Computed values

formula; space group; system; functional; remark; result
4H-SiC; P63mc; P on Si's site next to interstitial H, 4H polytype, charge +1, spin 1/2, on the hexagonal site of Si, about C3v symmetry, nucleus: C with 4 Si at 1.87 to 1.90 Å, 3.55 Å from the atom with the most spin, mean of 3 alike; PBEsol on HSE06 geometries; this charge is never the stable one; "¹³C Fermi contact term a 6.21 MHz; axial component b of the carbon-13 hyperfine tensor (A∥ = a + 2b) 0.22 MHz; net spin within the atom's Voronoi cell 0.001 electrons"
CH3C(CH3)NH(ads) → CH3C(CH3)N(ads) + H(ads) on ε-TaN(10-11) (N termination); -; -; r2SCAN+rVV10//rev-vdW-DF2; the same calculation in rev-vdW-DF2 missed its lab check; "forward activation barrier from the adsorbed reactant 1.62 eV; energy of the activated complex relative to the reactant in the gas phase -1.69 eV"
AuAl2; Fm-3m; Al on Au's site paired with one Au vacancy; PBEsol + transition-state theory with r2SCAN vibrations; the same calculation in r2SCAN missed its lab check on diffusion in compounds; log10 of the defect diffusion coefficient in cm²/s at 300 °C -15.4
a Si dangling bond (backed by two O and one Si) near the interface of SiO2 on Si(111); -; 1.4 Å into the amorphous SiO2 from interface 1, total charge 0, reaction: Si• + NH3 → Si-NH2 + H; r2SCAN+rVV10; "one path at one site in one model; the released atom ends up bonded, not free; an end point may not be fully relaxed; more than one step, with one saddle converged; the path dips below its end; not checked against measurements"; backward barrier 0.90 eV
dissociative attachment process e + NbCl5(AsH3) → Cl + NbCl4(AsH3)⁻ in the gas phase; -; -; PBE0-D3(BJ)//ωB97X-D3(BJ); not checked against measurements; thermochemical threshold at 0 K 0.41 eV
the gas-phase reaction AlH(CH3)Br → AlHBr + CH3; -; -; a collision-limit estimate on ωB97M(2)//PBE0-D3(BJ) with Lindemann falloff; not checked against measurements; log10(k_max / s⁻¹) at 300 °C in 100 Pa N2, with k_max an upper bound on the rate constant -14.7
aluminum–rhodium neutral-atom pair in isolation; -; lowest electronic state found, classical scattering by the repulsive part of the potential, by centre-of-mass energy; scalar-relativistic Hartree-Fock; not checked against measurements; "elastic momentum-transfer cross section Q_m at 100 eV 3.62 Å²; elastic momentum-transfer cross section Q_m at 300 eV 2.19 Å²; elastic momentum-transfer cross section Q_m at 1000 eV 1.09 Å²; elastic momentum-transfer cross section Q_m at 3000 eV 0.522 Å²"
ligand-loss step on Al/Ir-terminated IrAl(110) (Ir(CH3NC(CH3)NCH2)(CO)2* → Ir(CO)2* + CH3NC(CH3)NCH2*); -; -; optB88-vdW//rev-vdW-DF2; this method puts whole depositions too far uphill; reaction energy for separately adsorbed reactants and products -0.78 eV